Simulation summary

MoTaSe4 (#51), free-standing 2D crystal, number of layers: 1
functional: r²SCAN+D3(BJ)
cleavage energy Ecl: 0.47 J/m^2

Al2Au2Dy (#129)
functional: PBEsol+U
density of states within about 0.2 eV of the Fermi energy: 1.239 states/eV per atom
spin polarisation near the Fermi level: -67.01 %
max. atomic spin moment ms: 4.362 Bohr magnetons

delafossite AgAlO2 (R-3m), Rh substituting for Al, 1 in 13
functional: DFT-r2SCAN
substitution energy E_sub: 5.82 eV

SnIn3Pt2Ca2 (#8)
functional: DFT-PBEsol
incompressibility: 79 GPa

Zn15AlCd8S24 (#156)
functional: BEEF-vdW
remark: doubtful: the moment doesn't fit the electron count, so bands are partly filled on this k-mesh
max. atomic spin moment ms: 0.015 Bohr magnetons

ZnNi3O7 (#148), point defect N(O) (next to 3 Ni), 1 out of 28
functional: r²SCAN+rVV10
substitution energy E_sub: 3.58 eV

Mo13W2 (#2), (010) surface plane, 12.8 Å slab
functional: DFT-PBEsol
remark: doubtful: a label or description may not fit the structure that was computed
work function: 4.20 eV

BaSr2TeS2 (Cc)
functional: DFT-HSE06
incompressibility: 41 GPa